First-principles data

## monoclinic ZrO2 [P21/c], vacancy of O, in its lowest form at each charge
HSE results
remark: not checked against measurements
change in formation energy at a hydrostatic volume change of -1.5% (charge +2, Fermi level at the valence band top): 1 meV
change in formation energy at a hydrostatic volume change of +1.5% (charge +2, Fermi level at the valence band top): -30 meV
change in formation energy at -2% biaxial strain in the (001) plane (charge +2, Fermi level at the valence band top): -224 meV
change in formation energy at +2% biaxial strain in the (001) plane (charge +2, Fermi level at the valence band top): 25 meV
change in formation energy at -1% strain under uniaxial stress along [100] (charge +2, Fermi level at the valence band top): -43 meV
change in formation energy at +1% strain under uniaxial stress along [100] (charge +2, Fermi level at the valence band top): 36 meV

## diamond cubic Si [Fd-3m], Te on Si's site, in its lowest form at each charge
HSE results
change in formation energy at a hydrostatic volume change of -1.5% (charge +1, Fermi level at the valence band top): 114 meV
change in formation energy at a hydrostatic volume change of +1.5% (charge +1, Fermi level at the valence band top): -112 meV
change in formation energy at -2% biaxial strain in the (001) plane (charge +1, Fermi level at the valence band top): 254 meV
change in formation energy at +2% biaxial strain in the (001) plane (charge +1, Fermi level at the valence band top): -56 meV
change in formation energy at -1% strain under uniaxial stress along [110] (charge +1, Fermi level at the valence band top): 110 meV
change in formation energy at +1% strain under uniaxial stress along [110] (charge +1, Fermi level at the valence band top): -17 meV

## alpha-quartz silica [P3<sub>2</sub>21, #154], O<sub>i</sub>-O<sub>i</sub> associate, energetically preferred configuration in each charge state
HSE results
remark: the supercell may bias an open shell's anisotropy; depends on the cell's size; not checked against measurements
change in formation energy at a hydrostatic volume change of -1.5% (charge 0): 129 meV
change in formation energy at a hydrostatic volume change of +1.5% (charge 0): -118 meV
change in formation energy at -2% biaxial strain in the (001) plane (charge 0): 360 meV
change in formation energy at -1% strain under uniaxial stress along [100] in the most favourable orientation (charge 0): 49 meV
change in formation energy at +1% strain under uniaxial stress along [100] in the most favourable orientation (charge 0): -98 meV

## wurtzite gallium nitride, Li<sub>Ga</sub>, energetically preferred configuration in each charge state
HSE results
remark: not checked against measurements
change in formation energy at a hydrostatic volume change of -1.5% (charge -2, Fermi level at the valence band top): 29 meV
change in formation energy at a hydrostatic volume change of +1.5% (charge -2, Fermi level at the valence band top): -39 meV
change in formation energy at -2% biaxial strain in the (001) plane (charge -2, Fermi level at the valence band top): -77 meV
change in formation energy at +2% biaxial strain in the (001) plane (charge -2, Fermi level at the valence band top): -291 meV
change in formation energy at -1% strain under uniaxial stress along [100] in the most favourable orientation (charge -2, Fermi level at the valence band top): -83 meV
change in formation energy at +1% strain under uniaxial stress along [100] in the most favourable orientation (charge -2, Fermi level at the valence band top): -72 meV